Computed values

Calculations on CuAu2Zn6 in C2/m with r²SCAN yield a C46 of -3.9 GPa.

With r²SCAN, we obtain for Nb2Sr3Li6O11 in Pmma a C44 of 45.8 GPa, a C55 of 60.7 GPa and a C66 of 54.1 GPa.